Relaxed structures from a DFT study of Ru substituting for Al at the coincidence interface of NiAl(110) with Si-terminated 3C-SiC(111)

They can include metastable forms and reference structures, such as a clean host or a free molecule. Learned potentials proposed many of the starting structures, and made any amorphous part.

A periodic cell (Al59C56Ni60RuSi56), relaxed in r2SCAN with the first 48 atoms held:
232
Lattice="0 8.0993 0 -14.3177 0 0 -0.8607 0.5559 22.5271" pbc="T T T"
Ni -14.124 4.299 0.047
Ni -2.781 4.528 0.047
Al -9.763 6.338 0.011
Al -7.002 6.496 0.005
Ni -11.021 0.296 0.065
Ni -5.818 0.423 0.099
Ni -11.247 4.211 0.06
Ni -5.642 4.622 0.052
Ni -8.423 0.362 0.175
Si -0.983 2.911 19.941
Si -4.018 3.498 19.939
Si -2.995 0.574 19.981
Si -6.059 1.154 20.046
Si -12.248 2.318 19.992
Si -7.07 4.089 19.998
Si -10.185 4.643 19.998
Si -13.252 5.197 19.985
Si -1.98 5.768 19.963
Si -5.034 6.35 19.972
Si -8.126 6.944 19.963
Si -11.228 7.547 19.997
Si -14.271 8.115 19.969
Si -9.154 1.729 20.083
C -5.705 2.917 20.533
C -12.92 6.954 20.512
C -13.958 1.771 20.632
C -2.678 2.324 20.575
C -11.867 4.051 20.627
C -14.94 4.632 20.563
C -3.672 5.217 20.558
C -6.752 5.821 20.614
C -9.829 6.373 20.64
C -1.64 7.537 20.566
C -7.776 0.564 20.729
C -10.888 1.192 20.685
C -8.787 3.513 20.653
C -4.682 8.102 20.661
Ni -14.864 0.825 22.399
Ni -3.714 1.017 22.411
Al -13.605 2.851 22.443
Al -10.721 2.905 22.385
Al -2.242 3.004 22.447
Ni -9.293 4.966 22.406
Al -13.447 6.874 22.447
Al -7.948 3.015 22.503
Al -5.167 3.062 22.468
Al -2.092 6.977 22.46
Al -5.022 7.127 22.519
Al -1.281 0.351 1.837
Al -12.686 0.301 1.903
Al -4.177 0.394 1.945
Ni -14.181 2.342 1.931
Ni -5.638 2.418 1.946
Ni -2.776 2.401 1.898
Ni -14.103 6.398 1.856
Ni -11.24 6.36 1.932
Ni -2.698 6.443 1.931
Ni -11.267 2.3 1.978
Ni -8.458 2.349 1.984
Al -12.708 4.341 1.984
Al -9.831 4.352 1.988
Al -7.033 4.408 2
Al -4.172 4.429 1.996
Al -1.279 4.391 1.962
Ni -8.41 6.421 2.03
Ni -5.587 6.474 2.03
Al -9.838 0.308 2.094
Al -7.028 0.361 2.115
Ni -14.164 0.312 3.863
Ni -2.698 0.285 3.892
Al -1.243 6.379 3.94
Ni -11.317 0.311 4.012
Ni -5.549 0.284 4.037
Al -12.752 2.311 3.993
Al -9.858 2.321 4.044
Al -4.131 2.326 4.02
Al -1.299 2.314 3.971
Ni -14.162 4.336 3.995
Ni -11.295 4.32 3.991
Ni -8.431 4.342 4.015
Ni -5.567 4.363 4.007
Ni -2.698 4.359 3.998
Al -12.724 6.366 3.975
Al -9.875 6.356 4.043
Al -4.116 6.378 4.004
Ni -8.432 0.294 4.116
Al -6.989 2.333 4.055
Al -7.004 6.366 4.065
Al -1.259 0.247 5.91
Al -12.767 0.256 5.979
Al -4.087 0.258 5.99
Ni -11.325 2.283 6.036
Al -12.735 4.303 6.012
Al -9.863 4.315 6.043
Al -4.123 4.283 6.024
Al -1.264 4.297 5.996
Ni -14.163 6.295 6.017
Ni -5.54 6.326 6.047
Ni -2.66 6.301 6.003
Al -9.9 0.261 6.061
Al -6.96 0.26 6.073
Ni -14.209 2.283 6.06
Ni -8.421 2.26 6.087
Ni -5.532 2.258 6.099
Ni -2.652 2.28 6.133
Al -6.993 4.3 6.058
Ni -11.319 6.336 6.061
Ni -8.44 6.357 6.09
Ni -14.202 0.224 7.911
Ni -2.65 8.241 7.91
Ni -11.374 0.277 8.045
Ni -8.42 0.254 8.032
Al -12.799 2.266 8.048
Ni -14.206 4.242 8.011
Ni -11.325 4.283 8.039
Ni -2.633 4.267 8
Al -4.062 6.266 8.024
Ni -5.46 0.199 8.051
Al -9.899 2.271 8.066
Al -6.965 2.253 8.128
Ni -8.44 4.284 8.1
Ni -5.533 4.264 8.073
Al -12.751 6.306 8.08
Al -9.895 6.333 8.102
Al -6.969 6.308 8.075
Al -1.201 6.317 8.114
Al -4.072 2.237 8.15
Al -1.309 2.131 8.346
Al -9.883 0.251 10.039
Ni -11.448 2.263 10.032
Al -12.688 4.301 10.025
Al -9.881 4.322 10.048
Al -4.105 4.278 10.02
Ni -5.425 6.327 10.013
Al -12.901 8.339 9.994
Al -3.916 8.302 10.005
Ni -8.544 2.193 10.072
Al -1.277 4.225 10.059
Al -6.986 4.312 10.058
Ni -2.573 6.172 10.069
Ni -8.388 6.416 10.073
Al -6.947 8.304 10.053
Ni -5.53 2.123 10.186
Ni -11.333 6.481 10.175
Ru -1.188 8.259 10.226
Ni -14.097 2.392 10.323
Ni -14.073 6.154 10.25
Ni -2.827 2.333 10.847
Si -12.238 2.33 12.33
Si -5.132 6.351 12.326
Si -6.086 1.18 12.405
Si -9.149 1.758 12.357
Si -0.956 2.892 12.421
Si -13.315 5.277 12.408
Si -2.061 5.811 12.357
Si -8.173 6.904 12.379
Si -11.228 7.469 12.4
Si -14.346 8.126 12.393
Si -3.001 0.559 12.466
Si -4.099 3.446 12.503
Si -7.154 4.053 12.494
Si -10.22 4.655 12.48
C -7.8 0.573 13.027
C -10.868 1.155 12.996
C -11.941 4.077 13.04
C -0.685 4.654 13.034
C -3.748 5.212 13.031
C -4.732 8.093 13.023
C -13.926 1.744 13.061
C -2.68 2.318 13.063
C -5.784 2.893 13.117
C -8.853 3.476 13.099
C -6.798 5.798 13.088
C -9.858 6.377 13.113
C -12.949 6.992 13.067
C -1.682 7.504 13.1
Si -7.805 0.581 14.936
Si -10.871 1.164 14.921
Si -11.915 4.063 14.944
Si -0.661 4.642 14.937
Si -3.731 5.214 14.935
Si -4.739 8.095 14.932
Si -13.934 1.747 14.95
Si -2.694 2.319 14.967
Si -5.776 2.892 14.995
Si -8.841 3.474 14.981
Si -6.789 5.796 14.959
Si -9.851 6.376 14.978
Si -12.925 6.962 14.955
Si -1.671 7.517 14.974
C -12.567 0.599 15.573
C -1.326 1.169 15.562
C -4.396 1.736 15.574
C -7.474 2.315 15.607
C -10.545 2.901 15.583
C -13.61 3.488 15.565
C -2.356 4.065 15.551
C -5.422 4.642 15.581
C -8.486 5.22 15.597
C -11.558 5.803 15.58
C -14.617 6.375 15.576
C -3.377 6.95 15.567
C -6.437 7.538 15.573
C -9.504 8.125 15.582
Si -2.346 4.067 17.441
Si -12.571 0.591 17.465
Si -1.328 1.167 17.453
Si -4.394 1.737 17.473
Si -7.46 2.316 17.507
Si -10.53 2.898 17.489
Si -13.6 3.487 17.455
Si -5.411 4.64 17.466
Si -8.477 5.211 17.477
Si -11.551 5.792 17.473
Si -14.61 6.372 17.466
Si -3.366 6.951 17.459
Si -6.428 7.537 17.466
Si -9.502 8.123 17.477
C -3.025 0.592 18.084
C -6.093 1.159 18.126
C -12.237 2.329 18.102
C -0.984 2.909 18.057
C -4.037 3.487 18.052
C -7.11 4.068 18.101
C -10.176 4.641 18.104
C -13.242 5.213 18.081
C -1.994 5.804 18.063
C -5.065 6.387 18.083
C -8.133 6.965 18.089
C -11.194 7.542 18.101
C -14.275 8.128 18.073
C -9.162 1.749 18.158

A periodic cell (Al59C56Ni60RuSi56), relaxed in r2SCAN with the first 48 atoms held:
232
Lattice="0 8.0993 0 -14.3177 0 0 -0.8607 0.5559 22.5271" pbc="T T T"
Ni -14.124 4.299 0.047
Ni -2.781 4.528 0.047
Al -9.763 6.338 0.011
Al -7.002 6.496 0.005
Ni -11.021 0.296 0.065
Ni -5.818 0.423 0.099
Ni -11.247 4.211 0.06
Ni -5.642 4.622 0.052
Ni -8.423 0.362 0.175
Si -0.983 2.911 19.941
Si -4.018 3.498 19.939
Si -2.995 0.574 19.981
Si -6.059 1.154 20.046
Si -12.248 2.318 19.992
Si -7.07 4.089 19.998
Si -10.185 4.643 19.998
Si -13.252 5.197 19.985
Si -1.98 5.768 19.963
Si -5.034 6.35 19.972
Si -8.126 6.944 19.963
Si -11.228 7.547 19.997
Si -14.271 8.115 19.969
Si -9.154 1.729 20.083
C -5.705 2.917 20.533
C -12.92 6.954 20.512
C -13.958 1.771 20.632
C -2.678 2.324 20.575
C -11.867 4.051 20.627
C -14.94 4.632 20.563
C -3.672 5.217 20.558
C -6.752 5.821 20.614
C -9.829 6.373 20.64
C -1.64 7.537 20.566
C -7.776 0.564 20.729
C -10.888 1.192 20.685
C -8.787 3.513 20.653
C -4.682 8.102 20.661
Ni -14.864 0.825 22.399
Ni -3.714 1.017 22.411
Al -13.605 2.851 22.443
Al -10.721 2.905 22.385
Al -2.242 3.004 22.447
Ni -9.293 4.966 22.406
Al -13.447 6.874 22.447
Al -7.948 3.015 22.503
Al -5.167 3.062 22.468
Al -2.092 6.977 22.46
Al -5.022 7.127 22.519
Al -1.277 0.388 1.842
Al -12.7 0.344 1.918
Al -4.184 0.436 1.939
Ni -14.19 2.385 1.942
Ni -2.777 2.436 1.894
Ni -5.645 2.464 1.947
Ni -14.108 6.431 1.866
Ni -11.247 6.408 1.935
Ni -2.696 6.484 1.927
Ni -11.279 2.341 1.979
Ni -8.469 2.4 1.975
Al -12.708 4.39 1.982
Al -9.84 4.401 1.991
Al -1.293 4.437 1.963
Al -7.042 4.455 2.001
Al -4.18 4.476 1.998
Ni -8.421 6.471 2.033
Ni -5.603 6.517 2.016
Al -9.851 0.365 2.094
Al -7.039 0.419 2.108
Ni -14.184 0.429 3.913
Ni -2.704 0.401 3.883
Ni -11.327 0.426 4.028
Ni -5.566 0.391 4.012
Al -12.752 2.425 3.99
Al -9.866 2.437 4.044
Al -4.162 2.438 4.012
Al -1.327 2.43 3.977
Ni -14.176 4.444 3.977
Ni -11.307 4.437 3.997
Ni -8.445 4.459 4.013
Ni -5.582 4.486 4.022
Ni -2.718 4.468 4.001
Al -12.738 6.481 3.981
Al -9.891 6.471 4.046
Al -4.126 6.495 3.985
Al -1.264 6.491 3.954
Ni -8.451 0.41 4.104
Al -6.996 2.447 4.066
Al -7.019 6.481 4.058
Al -12.791 0.437 6.011
Al -6.985 0.439 6.038
Al -4.113 0.424 5.961
Al -1.303 0.433 5.963
Ni -14.21 2.469 6.008
Ni -11.332 2.457 6.043
Al -12.749 4.494 6.011
Al -9.89 4.487 6.047
Al -4.143 4.47 6.015
Al -1.298 4.474 6.001
Ni -14.184 6.497 6.024
Ni -5.549 6.491 6.029
Ni -2.699 6.484 6.011
Al -9.894 0.442 6.066
Ni -8.438 2.44 6.099
Ni -2.75 2.468 6.109
Al -7.014 4.465 6.053
Ni -11.342 6.536 6.072
Ni -8.464 6.525 6.075
Ni -5.522 2.448 6.176
Ni -5.543 0.361 7.943
Ni -2.727 0.384 7.947
Ni -14.252 0.499 8.033
Ni -11.35 0.507 8.025
Al -12.802 2.5 8.023
Ni -14.211 4.5 8.001
Ni -5.515 4.491 8.029
Ni -2.753 4.474 8.018
Al -6.981 6.506 8.036
Ni -8.386 0.466 8.053
Al -9.895 2.496 8.1
Al -1.355 2.482 8.102
Ni -11.352 4.522 8.075
Ni -8.464 4.504 8.077
Al -4.095 6.528 8.081
Al -1.275 6.52 8.069
Al -12.79 6.568 8.093
Al -9.901 6.556 8.092
Al -6.966 2.491 8.165
Al -4.15 2.351 8.378
Al -12.791 0.517 10.018
Al -9.876 0.486 10.049
Al -6.834 0.5 10.021
Al -1.454 0.48 10.025
Ni -11.487 2.506 10.042
Ni -14.252 2.56 10.043
Al -12.782 4.594 10.022
Al -7.037 4.606 10.008
Al -1.257 4.572 10.034
Ni -5.467 6.503 10.028
Ni -8.365 6.655 10.03
Ni -8.509 2.42 10.134
Al -4.159 4.492 10.067
Al -9.906 4.581 10.055
Ni -2.659 6.435 10.135
Ni -11.335 6.705 10.122
Ru -4.103 0.515 10.235
Ni -14.187 6.695 10.265
Ni -2.53 2.634 10.536
Ni -5.839 2.703 10.875
Si -12.194 2.286 12.324
Si -5.098 6.322 12.336
Si -8.167 6.861 12.344
Si -3.056 0.553 12.394
Si -9.126 1.707 12.386
Si -0.961 2.856 12.353
Si -13.283 5.215 12.444
Si -2.047 5.795 12.366
Si -11.201 7.427 12.395
Si -14.269 7.993 12.408
Si -6.069 1.07 12.509
Si -4.024 3.417 12.458
Si -7.138 3.965 12.505
Si -10.191 4.597 12.488
C -7.79 0.513 13.049
C -10.844 1.108 13.015
C -13.91 1.683 12.985
C -0.669 4.611 13.023
C -3.729 5.18 13.034
C -6.78 5.732 13.042
C -2.666 2.274 13.061
C -5.735 2.833 13.09
C -8.827 3.421 13.115
C -11.907 4.02 13.057
C -9.833 6.327 13.109
C -12.894 6.913 13.115
C -1.675 7.51 13.054
C -4.725 8.025 13.088
Si -10.857 1.127 14.928
Si -13.923 1.705 14.909
Si -0.649 4.609 14.925
Si -3.714 5.184 14.935
Si -6.776 5.753 14.944
Si -1.66 7.5 14.942
Si -7.795 0.538 14.953
Si -2.673 2.291 14.954
Si -5.748 2.856 14.993
Si -8.823 3.435 14.995
Si -11.894 4.024 14.954
Si -9.835 6.34 14.974
Si -12.9 6.917 14.978
Si -4.722 8.055 14.971
C -13.598 3.449 15.547
C -12.557 0.568 15.569
C -1.308 1.142 15.552
C -4.379 1.706 15.576
C -7.449 2.28 15.604
C -10.526 2.865 15.593
C -2.343 4.038 15.55
C -5.408 4.608 15.57
C -8.469 5.186 15.594
C -11.534 5.764 15.595
C -14.611 6.347 15.565
C -3.354 6.918 15.572
C -6.428 7.494 15.578
C -9.492 8.089 15.59
Si -1.316 1.15 17.444
Si -13.594 3.465 17.445
Si -2.337 4.05 17.439
Si -12.566 0.575 17.462
Si -4.383 1.721 17.475
Si -7.447 2.296 17.509
Si -10.52 2.878 17.494
Si -5.403 4.62 17.463
Si -8.467 5.192 17.478
Si -11.539 5.771 17.48
Si -14.606 6.355 17.459
Si -3.351 6.932 17.461
Si -6.423 7.512 17.471
Si -9.496 8.102 17.482
C -3.015 0.577 18.081
C -6.084 1.139 18.125
C -12.23 2.314 18.101
C -0.977 2.893 18.055
C -4.03 3.472 18.051
C -7.101 4.051 18.099
C -10.166 4.623 18.107
C -13.237 5.195 18.076
C -1.985 5.787 18.066
C -5.056 6.369 18.08
C -8.128 6.947 18.092
C -11.189 7.526 18.102
C -14.269 8.112 18.071
C -9.152 1.731 18.158

A periodic cell (Al59C56Ni60RuSi56, net moment 1 μB), relaxed in r2SCAN with the first 48 atoms held:
232
Lattice="0 8.0993 0 -14.3177 0 0 -0.8607 0.5559 22.5271" pbc="T T T"
Ni -14.124 4.299 0.047
Ni -2.781 4.528 0.047
Al -9.763 6.338 0.011
Al -7.002 6.496 0.005
Ni -11.021 0.296 0.065
Ni -5.818 0.423 0.099
Ni -11.247 4.211 0.06
Ni -5.642 4.622 0.052
Ni -8.423 0.362 0.175
Si -0.983 2.911 19.941
Si -4.018 3.498 19.939
Si -2.995 0.574 19.981
Si -6.059 1.154 20.046
Si -12.248 2.318 19.992
Si -7.07 4.089 19.998
Si -10.185 4.643 19.998
Si -13.252 5.197 19.985
Si -1.98 5.768 19.963
Si -5.034 6.35 19.972
Si -8.126 6.944 19.963
Si -11.228 7.547 19.997
Si -14.271 8.115 19.969
Si -9.154 1.729 20.083
C -5.705 2.917 20.533
C -12.92 6.954 20.512
C -13.958 1.771 20.632
C -2.678 2.324 20.575
C -11.867 4.051 20.627
C -14.94 4.632 20.563
C -3.672 5.217 20.558
C -6.752 5.821 20.614
C -9.829 6.373 20.64
C -1.64 7.537 20.566
C -7.776 0.564 20.729
C -10.888 1.192 20.685
C -8.787 3.513 20.653
C -4.682 8.102 20.661
Ni -14.864 0.825 22.399
Ni -3.714 1.017 22.411
Al -13.605 2.851 22.443
Al -10.721 2.905 22.385
Al -2.242 3.004 22.447
Ni -9.293 4.966 22.406
Al -13.447 6.874 22.447
Al -7.948 3.015 22.503
Al -5.167 3.062 22.468
Al -2.092 6.977 22.46
Al -5.022 7.127 22.519
Al -1.281 0.377 1.843
Al -12.688 0.328 1.902
Al -4.179 0.421 1.944
Ni -14.179 2.37 1.924
Ni -2.779 2.428 1.896
Ni -5.642 2.451 1.949
Ni -14.105 6.421 1.866
Ni -11.238 6.395 1.933
Ni -2.694 6.471 1.927
Ni -11.267 2.328 1.97
Ni -8.465 2.385 1.968
Al -12.7 4.377 1.974
Al -9.832 4.388 1.984
Al -7.038 4.443 2.001
Al -1.286 4.424 1.962
Al -4.18 4.465 1.998
Ni -8.415 6.458 2.035
Ni -5.599 6.506 2.021
Al -9.841 0.347 2.087
Al -7.032 0.402 2.111
Ni -14.15 0.395 3.873
Ni -2.704 0.373 3.912
Al -1.298 2.394 3.947
Al -1.239 6.458 3.933
Ni -11.313 0.39 4.006
Ni -5.561 0.37 4.034
Al -12.731 2.389 3.971
Al -9.858 2.402 4.037
Al -7.011 2.414 4.046
Al -4.153 2.406 4.003
Ni -14.144 4.409 3.965
Ni -11.292 4.402 3.985
Ni -8.448 4.428 4.01
Ni -5.577 4.44 4.022
Ni -2.718 4.425 4.003
Al -12.719 6.445 3.98
Al -9.881 6.435 4.05
Al -4.127 6.46 3.986
Ni -8.451 0.373 4.1
Al -7.017 6.446 4.06
Al -1.242 0.387 5.919
Ni -2.625 6.443 5.942
Al -4.114 0.337 6.019
Al -12.759 0.372 5.988
Ni -14.162 2.417 5.978
Ni -11.316 2.4 6.031
Ni -2.713 2.41 6.031
Al -12.724 4.437 6.008
Al -1.255 4.413 5.965
Ni -14.156 6.435 6.029
Ni -5.587 6.457 6.011
Al -9.896 0.374 6.055
Al -6.989 0.387 6.055
Ni -8.443 2.378 6.088
Ni -5.543 2.395 6.074
Al -9.876 4.429 6.053
Al -7.016 4.407 6.059
Al -4.147 4.466 6.065
Ni -11.325 6.464 6.076
Ni -8.45 6.464 6.096
Ni -2.622 0.358 7.919
Ni -14.193 0.419 7.998
Ni -11.345 0.422 8.027
Ni -8.426 0.364 8.04
Ni -5.548 0.38 8.037
Al -12.787 2.416 8.02
Ni -14.195 4.411 8.002
Ni -2.639 4.397 7.975
Al -9.897 2.409 8.087
Al -6.99 2.376 8.14
Al -4.082 2.359 8.121
Al -1.303 2.388 8.062
Ni -5.573 4.335 8.107
Ni -11.345 4.423 8.077
Ni -8.448 4.416 8.113
Al -6.935 6.423 8.069
Ru -4.069 6.424 8.052
Al -1.271 6.445 8.059
Al -12.771 6.471 8.101
Al -9.901 6.456 8.106
Al -4.045 0.26 9.972
Al -12.77 0.397 10.015
Al -1.273 0.351 10.02
Ni -11.482 2.409 10.043
Al -4.085 4.373 9.997
Al -1.279 4.363 10.034
Al -12.774 4.464 10.026
Al -6.975 0.342 10.065
Al -9.888 0.375 10.054
Ni -8.552 2.311 10.117
Ni -14.252 2.441 10.083
Al -7.017 4.419 10.079
Al -9.905 4.458 10.065
Ni -2.572 6.283 10.118
Ni -5.458 6.388 10.064
Ni -8.382 6.527 10.058
Ni -5.477 2.256 10.231
Ni -11.326 6.588 10.168
Ni -14.13 6.497 10.306
Ni -2.728 2.266 10.814
Si -12.204 2.288 12.323
Si -6.087 1.158 12.428
Si -9.142 1.731 12.385
Si -0.94 2.849 12.378
Si -13.301 5.23 12.432
Si -2.063 5.78 12.353
Si -5.151 6.33 12.351
Si -8.175 6.883 12.38
Si -11.209 7.434 12.416
Si -14.27 7.995 12.424
Si -3.03 0.53 12.471
Si -4.107 3.425 12.469
Si -7.162 4.022 12.507
Si -10.21 4.618 12.497
C -7.795 0.548 13.04
C -10.855 1.118 13.019
C -13.913 1.679 13.007
C -2.684 2.294 13.038
C -0.682 4.609 13.025
C -3.754 5.188 13.028
C -4.741 8.069 13.042
C -5.783 2.873 13.119
C -8.851 3.445 13.123
C -11.929 4.031 13.053
C -6.808 5.771 13.101
C -9.847 6.343 13.127
C -12.901 6.919 13.126
C -1.669 7.489 13.071
Si -7.801 0.559 14.948
Si -10.865 1.136 14.933
Si -13.93 1.708 14.924
Si -0.66 4.609 14.928
Si -3.732 5.191 14.933
Si -4.739 8.075 14.945
Si -2.69 2.298 14.951
Si -5.771 2.874 15
Si -8.837 3.45 14.999
Si -11.907 4.03 14.953
Si -6.792 5.774 14.971
Si -9.844 6.35 14.989
Si -12.907 6.921 14.988
Si -1.667 7.496 14.957
C -1.323 1.147 15.549
C -2.356 4.043 15.545
C -12.564 0.572 15.576
C -4.39 1.718 15.573
C -7.467 2.294 15.615
C -10.54 2.874 15.596
C -13.608 3.453 15.553
C -5.42 4.624 15.585
C -8.483 5.197 15.61
C -11.545 5.768 15.601
C -14.617 6.347 15.571
C -3.371 6.929 15.561
C -6.435 7.517 15.582
C -9.499 8.101 15.591
Si -1.325 1.154 17.445
Si -13.6 3.468 17.449
Si -2.346 4.053 17.438
Si -12.571 0.578 17.467
Si -4.389 1.726 17.473
Si -7.456 2.303 17.513
Si -10.528 2.883 17.497
Si -5.409 4.628 17.469
Si -8.475 5.198 17.486
Si -11.545 5.773 17.484
Si -14.612 6.356 17.463
Si -3.362 6.938 17.456
Si -6.426 7.524 17.472
Si -9.5 8.109 17.483
C -3.022 0.581 18.08
C -6.089 1.148 18.128
C -12.236 2.316 18.104
C -0.983 2.897 18.054
C -4.035 3.476 18.052
C -7.107 4.057 18.104
C -10.173 4.626 18.112
C -13.243 5.197 18.079
C -1.994 5.791 18.062
C -5.061 6.377 18.083
C -8.131 6.954 18.093
C -11.193 7.529 18.103
C -14.276 8.115 18.07
C -9.159 1.736 18.162

A slab (Al59C56Ni60RuSi56, net moment 1.9 μB), relaxed in r2SCAN with the first 48 atoms held:
232
Lattice="0 8.0993 0 -14.3177 0 0 0 0 33.24" pbc="T T F"
Si -14.271 0.016 14.029
Si -2.995 0.574 14.04
Si -0.983 2.911 14
Si -4.018 3.498 13.998
Si -13.252 5.197 14.044
Si -1.98 5.768 14.022
Si -5.034 6.35 14.031
Si -8.126 6.944 14.022
Si -6.059 1.154 14.105
Si -9.154 1.729 14.142
Si -12.248 2.318 14.051
Si -7.07 4.089 14.058
Si -10.185 4.643 14.057
Si -11.228 7.547 14.056
C -2.678 2.324 14.635
C -5.705 2.917 14.592
C -0.622 4.632 14.622
C -3.672 5.217 14.618
C -12.92 6.954 14.571
C -1.64 7.537 14.625
C -4.682 0.003 14.721
C -10.888 1.192 14.744
C -13.958 1.771 14.692
C -8.787 3.513 14.713
C -11.867 4.051 14.686
C -6.752 5.821 14.674
C -9.829 6.373 14.699
C -7.776 0.564 14.789
Al -10.721 2.905 16.445
Ni -0.546 0.825 16.458
Ni -3.714 1.017 16.47
Al -13.605 2.851 16.503
Al -2.242 3.004 16.506
Al -5.167 3.062 16.527
Ni -9.293 4.966 16.465
Al -13.447 6.874 16.506
Al -2.092 6.977 16.52
Al -7.948 3.015 16.563
Ni -12.108 4.766 16.646
Ni -0.666 4.854 16.634
Ni -3.642 5.084 16.633
Ni -6.503 5.178 16.638
Al -10.624 6.894 16.598
Al -7.863 7.052 16.592
Al -5.022 7.127 16.579
Ni -11.882 0.852 16.651
Ni -6.678 0.978 16.685
Ni -9.283 0.918 16.761
Si -3.042 0.544 6.503
Si -6.114 1.131 6.515
Si -9.178 1.706 6.527
Si -12.237 2.282 6.518
Si -0.994 2.859 6.505
Si -4.072 3.437 6.508
Si -7.138 4.016 6.524
Si -10.189 4.599 6.529
Si -13.256 5.172 6.512
Si -2.015 5.748 6.5
Si -5.09 6.332 6.505
Si -8.151 6.918 6.52
Si -11.214 7.489 6.52
Si -14.284 8.064 6.506
C -7.808 0.56 7.126
C -10.874 1.133 7.127
C -13.941 1.711 7.104
C -2.697 2.289 7.098
C -5.767 2.871 7.121
C -8.83 3.446 7.137
C -11.888 4.025 7.122
C -0.642 4.603 7.099
C -3.718 5.184 7.096
C -6.787 5.762 7.113
C -9.846 6.344 7.125
C -12.914 6.918 7.111
C -1.67 7.493 7.096
C -4.743 8.077 7.102
Si -7.803 0.566 9.029
Si -10.869 1.141 9.029
Si -13.94 1.717 9.008
Si -2.695 2.296 9.002
Si -5.763 2.876 9.025
Si -8.825 3.453 9.039
Si -11.887 4.032 9.026
Si -0.64 4.612 9.002
Si -3.713 5.192 9.001
Si -6.781 5.771 9.016
Si -9.844 6.352 9.028
Si -12.912 6.925 9.015
Si -1.666 7.501 9.001
Si -4.737 8.083 9.007
C -12.57 0.569 9.635
C -1.327 1.146 9.613
C -4.396 1.723 9.629
C -13.591 3.458 9.622
C -2.342 4.041 9.605
C -5.413 4.623 9.626
C -8.479 5.201 9.643
C -11.542 5.778 9.64
C -0.294 6.355 9.62
C -3.368 6.934 9.616
C -6.436 7.513 9.634
C -7.46 2.304 9.662
C -10.523 2.88 9.66
C -9.501 8.096 9.651
Si -9.499 0.006 11.548
Si -12.574 0.575 11.53
Si -1.327 1.154 11.507
Si -4.392 1.73 11.529
Si -13.593 3.47 11.516
Si -2.34 4.053 11.497
Si -5.405 4.628 11.521
Si -8.472 5.2 11.537
Si -11.544 5.78 11.538
Si -0.29 6.361 11.52
Si -3.358 6.941 11.515
Si -6.424 7.523 11.53
Si -7.451 2.308 11.568
Si -10.519 2.886 11.562
C -14.276 0.018 12.13
C -3.024 0.584 12.138
C -0.978 2.897 12.112
C -4.033 3.478 12.107
C -13.239 5.202 12.133
C -1.99 5.793 12.117
C -5.059 6.376 12.136
C -8.129 6.952 12.148
C -6.089 1.149 12.181
C -9.153 1.736 12.216
C -12.23 2.316 12.159
C -7.105 4.06 12.155
C -10.169 4.632 12.163
C -11.192 7.53 12.161
Al -2.143 0.93 18.426
Ni -0.65 6.977 18.447
Al -13.552 0.885 18.493
Al -5.05 0.975 18.54
Ni -9.33 2.944 18.544
Ni -0.725 2.918 18.512
Ni -6.506 3.01 18.515
Ni -3.643 2.978 18.472
Al -2.145 4.976 18.541
Ni -12.101 6.948 18.514
Ni -3.562 7.027 18.526
Ni -12.13 2.88 18.555
Al -13.566 4.927 18.561
Al -10.695 4.942 18.577
Al -7.902 4.998 18.588
Al -5.043 5.02 18.585
Ni -9.273 7.009 18.623
Ni -6.459 7.058 18.624
Al -10.697 0.902 18.682
Al -7.894 0.956 18.704
Ni -3.554 0.919 20.488
Ni -0.715 0.937 20.472
Al -2.152 2.946 20.538
Al -13.594 7.001 20.548
Al -2.122 7.01 20.536
Ni -12.188 0.937 20.595
Ni -6.438 0.906 20.648
Al -13.606 2.944 20.562
Al -10.735 2.954 20.61
Al -7.874 2.964 20.622
Al -5.011 2.954 20.562
Ni -12.173 4.973 20.567
Ni -9.296 4.993 20.612
Ni -6.446 4.996 20.609
Ni -3.561 4.979 20.57
Ni -0.712 4.976 20.558
Al -10.741 6.995 20.624
Al -4.987 7.012 20.598
Ni -9.289 0.917 20.718
Al -7.868 7.001 20.668
Al -2.131 0.931 22.548
Al -13.631 0.932 22.577
Al -10.778 0.923 22.635
Al -4.955 0.921 22.591
Ni -6.364 2.946 22.598
Ni -12.202 2.957 22.629
Ni -9.357 2.952 22.624
Ni -3.545 2.961 22.6
Ni -0.718 2.961 22.608
Al -13.608 4.982 22.588
Al -10.761 4.992 22.609
Al -4.98 4.985 22.6
Al -2.13 4.977 22.585
Ni -12.21 7.017 22.622
Ni -3.536 6.996 22.616
Ni -0.717 6.999 22.587
Al -7.853 0.994 22.731
Al -7.864 4.92 22.696
Ni -9.299 7.016 22.665
Ni -6.424 7.003 22.657
Ni -12.218 0.928 24.63
Ni -6.323 0.903 24.642
Ni -3.527 0.928 24.605
Ni -0.721 0.928 24.594
Al -13.616 2.953 24.639
Al -10.747 2.957 24.635
Al -4.994 2.96 24.62
Al -2.135 2.954 24.629
Ni -12.208 4.975 24.621
Ni -9.385 5.004 24.628
Ni -6.346 5.015 24.633
Ni -3.534 4.985 24.62
Ni -0.713 4.976 24.613
Al -13.622 7.002 24.633
Al -2.12 7.004 24.63
Ni -9.397 0.903 24.651
Ru -7.857 2.952 24.705
Al -10.778 6.999 24.658
Al -7.864 7.006 24.657
Al -4.956 7.005 24.655
Al -7.862 0.975 26.62
Ni -12.204 2.95 26.564
Ni -9.445 2.951 26.579
Ni -6.276 2.952 26.584
Ni -3.54 2.957 26.554
Ni -0.718 2.955 26.557
Al -7.867 4.931 26.62
Ni -12.221 7.004 26.571
Ni -9.316 7.004 26.553
Ni -6.415 7.007 26.556
Ni -3.517 7.003 26.572
Ni -0.713 7.001 26.566
Al -2.121 0.936 26.748
Al -2.122 4.972 26.75
Al -13.628 0.934 26.754
Al -10.781 0.914 26.772
Al -4.949 0.914 26.771
Al -13.617 4.972 26.751
Al -10.776 4.992 26.766
Al -4.96 4.994 26.768
